Formula, System, Theory, Remark, Result
5-atom Co cluster on the Cu(111) surface, most stable structure that is 3D or stands on the surface, r2SCAN+rVV10, -, "minimum Co–Co distance within the cluster 2.31 angstrom; nearest-neighbour distance to surface Cu 2.38 angstrom; Bader net charge on the supported cluster (positive = electron-deficient) 0.50 e; m_s of the cluster (Hirshfeld, net) 10.6 μ_B; metal–support adhesion energy of the whole cluster, with the free cluster held in its adsorbed shape (positive if bound) 7.80 eV"
cluster of 6 Co atoms on the bare monoclinic HfO2(-111) surface, lowest in energy among the flat-lying isomers, r2SCAN+rVV10, the flat form isn't level, "minimum Co–Co distance within the cluster 2.22 angstrom; nearest-neighbour distance to surface O 1.90 angstrom; Bader net charge on the supported cluster (positive = electron-deficient) 0.58 e; m_s of the cluster (Hirshfeld, net) 12.0 μ_B; metal–support adhesion energy of the whole cluster, with the free cluster held in its adsorbed shape (positive if bound) 7.54 eV"